Computed values

trigonal Mg2TiO4 (space group No. 164) was studied in DFT-PBEsol, where its lowest zone-center optical phonon frequency (negative if imaginary) equals 89.65 1/cm, its average electronic part of the relative permittivity equals 3.479, its n_avg (long-wavelength limit, mean over directions) equals 1.865 and its optical anisotropy Δn (ne − no) equals 0.066. In experiments on Mg2TiO4 (cubic, Fd-3m), the refractive index is 1.959 (at 589 nm).